{"formula": "CoMn2O4", "sg": "P41, No. 76", "xc": "r2SCAN+U", "m* of holes parallel to the (001) plane [m_e]": 5.3, "hole effective mass along the c axis [m_e]": 1.9}